DFT results

* Sn5Rh3Ba2 [#72], (021) facet: r2SCAN workfunction 3.61 eV
* Sn4Fe3 [#12], (311) facet: r2SCAN workfunction 4.31 eV